Calculated properties

[r2SCAN ΔSCF on HSE06 geometries] fully strained Si0.5Ge0.5 epilayer on (001)-oriented silicon, Ge atom (bonded to 2 Si at 2.41 to 2.49 Å and 1 Ge at 2.47 Å; 2.0 Å from the defect's centre; 6.2 Å into the Si0.5Ge0.5 from the interface) at a Ge vacancy (charge -1; spin moment 1 μB; 4.9 Å into the Si0.5Ge0.5 from the interface) in a stack (remark: atoms' shifts narrowly missed their lab check; one small model of the interface; the mean of any spin-split line): defect-induced shift in the Ge 2p binding energy of the same atom = -0.83 eV